{"compound": "Co2AlSi2 (cobalt aluminum silicide)", "space_group": "P-3m1, trigonal", "system": "Tl_Al defect, on 1 of 6 sublattice sites", "method": "PBEsol", "energy of substitution [eV]": 3.4}
{"compound": "Ta4V2Si5 (tantalum vanadium silicide)", "space_group": "C2/c, monoclinic", "system": "As_Si defect (next to 3 Si, 5 Ta and 2 V), on 1 of 20 sublattice sites", "method": "LDA", "remark": "doubtful: it includes the strain energy of another functional's geometry", "energy of substitution [eV]": 0.7}
{"compound": "BaLaSb", "space_group": "I4/mmm", "system": "Bi substituting for Sb, 1 in 10", "method": "SCAN+rVV10", "remark": "doubtful: it includes the strain energy of another functional's geometry", "energy of substitution [eV]": 0.3}
{"compound": "Ba4PdP2", "space_group": "I-42d", "system": "Cu substituting for Pd, 1 in 4", "method": "PBEsol", "remark": "doubtful", "energy of substitution [eV]": 1.2}
{"compound": "beta-Ti3Au", "space_group": "Pm-3n", "system": "Fe substituting for Ti, 1 in 24", "method": "vdW-DF", "remark": "doubtful: it includes the strain energy of another functional's geometry", "energy of substitution [eV]": 0.3}
{"compound": "Ba2YSnO6 (barium yttrium tin oxide)", "space_group": "Fm-3m, cubic", "system": "S_O defect, on 1 of 18 sublattice sites", "method": "PBEsol", "energy of substitution [eV]": 0.8}
{"compound": "cubic Mg2Ge", "system": "Y_Mg defect, on 1 of 32 sublattice sites", "method": "r²SCAN", "energy of substitution [eV]": -0.2}
{"compound": "Pd2B", "space_group": "Pnnm", "system": "Zn substituting for Pd, 1 in 16", "method": "r²SCAN", "energy of substitution [eV]": 1.1}
{"compound": "K2NiF4-type Ca2SiO4", "space_group": "I4/mmm", "system": "Au substituting for Si, 1 in 5", "method": "HSE06", "energy of substitution [eV]": 11.7}
{"compound": "Cs2AgNbSe4 (cesium silver niobium selenide)", "space_group": "Fddd, orthorhombic", "system": "Ti_Nb defect, on 1 of 4 sublattice sites", "method": "PET-OMat-S (machine-learned potential)", "energy of substitution [eV]": -0.1}
{"compound": "KHS", "space_group": "Cmcm, orthorhombic", "system": "Sb_S defect, on 1 of 8 sublattice sites", "method": "r²SCAN", "energy of substitution [eV]": 3.1}
{"compound": "SnGe2", "space_group": "Cm", "system": "As substituting for Ge (site 6 of 8), 1 in 24", "method": "r²SCAN", "energy of substitution [eV]": 0.4}
{"compound": "Ti3Al", "space_group": "P63/mmc", "system": "Rh substituting for Al, 1 in 6", "method": "PET-OMat-S (machine-learned potential)", "energy of substitution [eV]": 0.2}
{"compound": "Nb6CN5", "space_group": "P-6m2, hexagonal", "system": "Bi_Nb defect (site 1 of 3), on 1 of 24 sublattice sites", "method": "r2SCAN+SOC", "energy of substitution [eV]": 7.0}
{"compound": "Mg-Y-In compound MgYIn", "space_group": "P31m, trigonal", "system": "Mn_Mg defect, on 1 of 9 sublattice sites", "method": "SOGGA", "remark": "doubtful: it includes the strain energy of another functional's geometry", "energy of substitution [eV]": 1.2}
{"compound": "In4NPAs2", "space_group": "Pm, monoclinic", "system": "Zn_In defect (site 1 of 4), on 1 of 16 sublattice sites", "method": "PET-OMat-S (machine-learned potential)", "energy of substitution [eV]": 0.2}
{"compound": "Zr-Pt-Pd-Al compound Zr2PtPdAl2", "space_group": "P-6m2, hexagonal", "system": "Au_Pd defect, on 1 of 6 sublattice sites", "method": "TM", "remark": "doubtful: it includes the strain energy of another functional's geometry", "energy of substitution [eV]": 0.3}
{"compound": "AlB2-type YSi2", "system": "Sn_Si defect, on 1 of 16 sublattice sites", "method": "WC", "remark": "doubtful: it includes the strain energy of another functional's geometry", "energy of substitution [eV]": 0.9}
{"compound": "SnSi2Ge3", "space_group": "P21, monoclinic", "system": "Bi_Sn defect, on 1 of 4 sublattice sites", "method": "SevenNet-l3i5 (machine-learned potential)", "energy of substitution [eV]": 0.7}
{"compound": "Sr3InCrO6 (strontium indium chromium oxide)", "space_group": "R-3c, rhombohedral", "system": "Tl_In defect, on 1 of 4 sublattice sites", "method": "HSE06", "remark": "not the ground state; doubtful: it includes the strain energy of another functional's geometry", "energy of substitution [eV]": 2.5}
{"compound": "Ag-Zn-Sn compound Ag2Zn2Sn", "space_group": "P4/mbm, tetragonal", "system": "Au_Zn defect, on 1 of 12 sublattice sites", "method": "LDA", "remark": "doubtful: it includes the strain energy of another functional's geometry", "energy of substitution [eV]": -0.6}
{"compound": "Y3ScIn4N8 (yttrium scandium indium nitride)", "space_group": "Cm, monoclinic", "system": "Cd_In defect (site 3 of 4), on 1 of 8 sublattice sites", "method": "r²SCAN", "energy of substitution [eV]": 1.6}
{"compound": "scheelite-type LuVO4", "space_group": "I41/a", "system": "Ge substituting for V, 1 in 4", "method": "r²SCAN", "energy of substitution [eV]": 5.0}
{"compound": "Ti-W-Al compound Ti3WAl2", "space_group": "P4/mmm, tetragonal", "system": "Re_W defect, on 1 of 4 sublattice sites", "method": "PBEsol", "energy of substitution [eV]": -0.7}
{"compound": "Sc-Cu-Ga compound ScCu9Ga2", "space_group": "C2/m, monoclinic", "system": "Cd_Ga defect, on 1 of 6 sublattice sites", "method": "PBEsol", "energy of substitution [eV]": 0.1}
{"compound": "V4Co5Sb5 (vanadium cobalt antimonide)", "space_group": "I-4, tetragonal", "system": "Hf_V defect, on 1 of 8 sublattice sites", "method": "LDA", "remark": "doubtful: it includes the strain energy of another functional's geometry", "energy of substitution [eV]": -0.5}
{"compound": "TlOCl", "system": "S_Cl defect in a sheet, on 1 of 8 sublattice sites", "method": "r2SCAN+rVV10", "energy of substitution [eV]": 2.4}
{"compound": "BaCu2P4 (barium copper phosphide)", "space_group": "Fddd, orthorhombic", "system": "As_P defect, on 1 of 24 sublattice sites", "method": "GAM", "remark": "doubtful: it includes the strain energy of another functional's geometry", "energy of substitution [eV]": 0.3}
{"compound": "Sc7BCl12", "space_group": "R-3, rhombohedral", "system": "Hf_Sc defect (next to 6 Cl), on 1 of 14 sublattice sites", "method": "MACE-MPA-0 (machine-learned potential)", "energy of substitution [eV]": 1.8}
{"compound": "Ti4Pt3NiGe4 (titanium platinum nickel germanide)", "space_group": "R3m, rhombohedral", "system": "Pd_Ni defect, on 1 of 4 sublattice sites", "method": "PBEsol", "energy of substitution [eV]": 0.0}
{"compound": "C11b Ti2Pd", "system": "Ag_Pd defect, on 1 of 9 sublattice sites", "method": "HSE06", "energy of substitution [eV]": 1.7}
{"compound": "L12 ZrRh3", "space_group": "Pm-3m, cubic", "system": "Na_Zr defect, on 1 of 8 sublattice sites", "method": "PET-MAD-S 1.6 (machine-learned potential)", "energy of substitution [eV]": 4.4}